Calculated properties

GaAs (gallium arsenide) (F-43m), in tension along [211], other stresses relaxed by DFT-r2SCAN -> distance between the Ga-As neighbours that the load stretches most (at 0% tensile strain) 2.455 Å, distance between the Ga-As neighbours that the load stretches most (at 1% tensile strain) 2.467 Å, distance between the Ga-As neighbours that the load stretches most (at 2.5% tensile strain) 2.485 Å, distance between the Ga-As neighbours that the load stretches most (at 5% tensile strain) 2.520 Å, distance between the Ga-As neighbours that the load stretches most (at 7.5% tensile strain) 2.558 Å, distance between the Ga-As neighbours that the load stretches most (at 10% tensile strain) 2.606 Å